HSE run on ZnCoPdO4 (0 1 1) in Imma, terminated by half a plane of Pd over Zn, from the bulk band edges finished: electron affinity χ = 4.09 eV
r²SCAN+rVV10 run on V2O3(SeO3)2 in P21/c finished: energy per unit area required to peel a layer from the bulk = 23.5 meV/Å², layer exfoliation energy (ΔE_exf) = 56 meV per atom, monolayer IP = 7.86 eV, depth of the monolayer conduction band minimum below the vacuum level = 5.51 eV, vertical distance between the top and bottom atoms of a layer = 4.26 Å
r²SCAN run on iridium tetrafluoride (IrF4) in Fdd2, (0 0 1) facet, terminated by IrF2 over 2 F, from the bulk band edges finished: ionisation energy = 6.86 eV
r²SCAN run on pyrite-type platinum diantimonide in Pa-3, Pt–Sb antisite pair, charge: 0 finished: formation energy of a pair of neighbouring anti-site defects = 3.79 eV
HSE run on cubic zinc telluride, N replacing Te finished: (−1/0) charge transition level above the VBM = 0.07 eV, (−1/0) charge transition level below the CBM = 2.25 eV
r²SCAN with HSE06 band edges run on BaLa2ZnS5 in I4/mcm, Zn vacancy finished: (0/+2) charge transition level above the VBM = 0.56 eV, (0/+2) charge transition level below the CBM = 1.78 eV, (−2/0) charge transition level above the VBM = 0.83 eV, (−2/0) charge transition level below the CBM = 1.50 eV
r²SCAN with HSE06 band edges run on Mg2PN3 in Cmc21, Cu on Mg's site, in the growth that favours it most finished: formation energy (charge +1, Fermi level at VBM) = 1.71 eV, formation energy (charge 0, Fermi level at VBM) = 2.14 eV, formation energy (charge -1, Fermi level at VBM) = 3.93 eV
r²SCAN+rVV10 with HSE06 band edges run on SrLaSbTe in R3m, Y on Sr's site finished: (0/+1) charge transition level above the VBM = 0.90 eV, (0/+1) charge transition level below the CBM = 0.01 eV
r²SCAN+rVV10 with HSE06 band edges run on In2Se2S in C2/m, Se on the In site, 4i Wyckoff site with reduced coordinates (0.12, 0, 0.44) (remark: The perfect crystal gains by a distortion that a defect or a carrier set off in another calculation, so it is probably unstable at 0 K, and these numbers are for the undistorted form) finished: (0/+1) charge transition level above the VBM = 0.98 eV, (0/+1) charge transition level below the CBM = 1.01 eV, (−1/0) charge transition level above the VBM = 1.17 eV, (−1/0) charge transition level below the CBM = 0.82 eV
r²SCAN run on wurtzite GaN in P63mc, B on Ga's site next to Sc on Ga's site finished: (0/+1) charge transition level above the VBM = -0.08 eV
r²SCAN with HSE06 band edges run on zircon-type hafnium silicate, F interstitial, growth conditions giving the lowest defect formation energy (remark: further charges may be stable) finished: defect formation energy at mid-gap = 2.39 eV
r²SCAN+rVV10 with HSE06 band edges run on Cu2InAlTe4 in I-42m, N replacing Te finished: (−1/0) charge transition level above the VBM = 0.05 eV, (−1/0) charge transition level below the CBM = 1.15 eV
r²SCAN run on SrPd3Al2 in P6/mmm, (10-10) surface, ending in half a plane of SrPd over Al finished: γ_surf = 1.36 J m⁻²
r²SCAN run on DyCu4Ag (1 0 0) in F-43m, terminated by half a plane of Ag over 2 Cu finished: γ_surf = 1.52 J m⁻²
r²SCAN run on BaMg2PtAg (0 0 1) in I4mm, terminated by Ba over Pt finished: work function Φ = 2.21 eV
r²SCAN with HSE06 band edges run on Ba3(BO3)P in P63/mmc, C replacing P finished: spectral width of the emission at room temperature (h⁺ capture, initial q = -1) = 0.46 eV